PBE+D3 run on In3GaTe4 [P3m1], -2% biaxial strain in the (0001) plane finished: electron effective mass m* = 0.07 m₀
PET-OMat-S (machine-learned potential) run on PtNiSi4 [R-3m] finished: volume per atom = 15 A^3/atom